Computed values

At the LAK on r2SCAN geometries level, an In atom (neighbours O at 2.11, 2.12, 2.14, 2.19, 2.24 and 2.38 Å; nearest metal In at 3.13 Å; 4.39 Å from the defect) at an O vacancy with one H 2.0 Å away (charge 0; as H on metal; the missing O was bonded to 3 In and 1 Zn; the metals nearest to the vacant site are In at 1.9 Å, Ga at 1.9 Å, In at 2.5 Å, In at 3.0 Å and Zn at 3.0 Å) in amorphous In-Ga-Zn oxide (In:Ga:Zn = 4:1:1) (remark: not checked against measurements; a learned potential made the glass; the structure isn't a minimum in HSE06; it may ionize in a larger cell; the isotropic part lacks core polarization; this form is never the stable one in HSE06) shows an isotropic ¹¹⁵In hyperfine coupling of 23.7 MHz, a principal ¹¹⁵In hyperfine value (smallest in size) of 22.9 MHz, a principal ¹¹⁵In hyperfine value (middle in size) of 23.2 MHz and a principal ¹¹⁵In hyperfine value (largest in size) of 24.8 MHz.

At the optB86b-vdW level, an antiparallel bilayer of MgCl2 on SnS2 in AbC AcB stacking (sites lettered from the bottom, anions in capitals, strained to a common lattice) (remark: not checked against measurements) shows an interlayer spacing between the facing atomic planes of 3.097 Å, an electrostatic potential step (vacuum above minus below) of 103.9 mV, an interlayer shear mode of rigid layers of 18.8 cm-1 and an interlayer breathing mode of rigid layers of 38.2 cm-1.

According to GGA-PBEsol, TiO₂:Sc (rutile, 2 Sc_Ti + 1 V_O in 24 f.u.) (lowest-energy configuration found, relaxed to zero stress, space group P1, parent rutile axes with a ≤ b) (remark: the same calculation in r2SCAN+rVV10 missed its lab check; the cell is polar, so this may be a frozen ferroelectric's response; undoped rutile TiO2 comes out much too soft) has a soft-mode frequency along a of 28 cm-1, a soft-mode frequency along b of 28 cm-1, a soft-mode frequency along c of 28 cm-1, a soft-mode share of the ionic permittivity along a of 0.28, a soft-mode share of the ionic permittivity along b of 0.27 and a soft-mode share of the ionic permittivity along c of 0.55.

At the optB88-vdW//rev-vdW-DF2 level, the reaction Ta(NH2)Cp2* + H* → Ta(NH2)(Cp)* + CpH* on N-terminated ε-TaN(10-11) (remark: this method puts whole depositions too far uphill) shows a reaction energy (each species adsorbed separately) of -0.25 eV.

According to PBEsol with spin-orbit coupling, AgSbP₂S₆ monolayer, CuInP₂S₆ structure type (polar initial guess, then relaxed) (remark: not checked against measurements; another form is lower than the polar one) has a valence band maximum relative to the vacuum above (at 0.47 of the way from Γ to M) of -5.760 eV and a conduction band minimum relative to the vacuum above (at K) of -4.212 eV.

According to r2SCAN+rVV10, the band of the Si-O stretch of OH bonded to Hf and Si (one mode per cell) at the reacting site after the step Hf-O-H* + SiH(NMe2)3 → Hf-O-SiH(NMe2)2* + HNMe2 (earlier: HfCl4 binds at O-H and loses Cl as HCl, then H2O replaces the grafted group's Cl with OH, releasing HCl (three times)) on alpha-cristobalite SiO₂ (101) surface carrying 4.9 × 10¹⁴ single silanols/cm² (cell area 1.6 nm²) (remark: the product may have lower forms) has a mean length of the stretching bonds of 1.668 Å and a Cartesian force constant between the bond's two atoms (along the bond) of 20.0 eV/Å².

According to HSE, a P vacancy with added H near the interface of Al2O3 on In-terminated InP(001) (2.0 Å into the InP from interface 1, the upper cation-terminated (001) face of InP against Al2O3) (remark: one site in one model; the passivant doesn't stay bonded at the defect; includes a wider rearrangement of the stack; its depth differs with its charge; this method missed its lab check) has a transition level above valence band of InP (+2/0) of 0.73 eV.

According to r²SCAN, Sb on Ga's site in luzonite Ga3AlAs4 (space group P-43m) (an ordered alloy) has a Bader charge of the Sb atom (defect charge +2) of 0.60 e, a Bader charge of the Sb atom (defect charge +1) of 0.60 e and a Bader charge of the Sb atom (defect charge 0) of 0.59 e.

According to LAK on r2SCAN geometries, an O atom (bonded to 1 In and 2 Ga; 2.63 Å from the defect) at an O vacancy holding one H (charge +1; as H on metal; the missing O was bonded to 3 In and 1 Ga; nearest metals Ga at 1.9 Å, In at 2.3 Å, In at 2.6 Å, In at 2.7 Å and Ga at 3.6 Å) in a-InGaO (In:Ga = 1:1) (remark: such values missed their lab check; a learned potential made the glass) has a quadrupole coupling C_Q of ¹⁷O of 4.32 MHz.

At the r2SCAN+rVV10 on rescaled r2SCAN geometries level, Fᵢ in orthorhombic dimolybdenum carbide (Mo₂C) (space group Pbcn) (in equilibrium with HF and H₂ at 1 bar each, compound phases excluded) (remark: not checked against measurements) shows a log10 of the solubility in F atoms per host atom (100 °C) of -45.4, a log10 of the solubility in F atoms per host atom (400 °C) of -27.1 and a log10 of the solubility in F atoms per host atom (800 °C) of -18.6.

According to r2SCAN+rVV10//rev-vdW-DF2, solid W(C5H8N2)(CO)5 (C5H8N2 has SMILES Cn1[c-][n+](C)cc1) (molecular crystal, space group Cc, 4 formula units per primitive cell, hypothetical packing copied from the Cr analogue) (remark: the same calculation in rev-vdW-DF2 missed its lab check on differences between like compounds) has a static sublimation energy (no vibrations) of 123.7 kJ/mol and a sublimation enthalpy at 298 K of 118.4 kJ/mol.

At the harmonic transition-state theory on optB88-vdW//rev-vdW-DF2 level, CH₂CF₂* dissociation to CHCF₂* + H* at the (100) surface of rhodium (remark: the same calculation in rev-vdW-DF2 missed its lab check on barriers) shows a log10 of the forward rate constant in s⁻¹ (200 °C) of 7.8, a log10 of the forward rate constant in s⁻¹ (300 °C) of 8.7, a log10 of the forward rate constant in s⁻¹ (400 °C) of 9.3, a log10 of the backward rate constant in s⁻¹ (300 °C, per site at unit coverages) of 8.1 and a log10 of the reaction probability per collision from the gas (300 °C) of 0.0.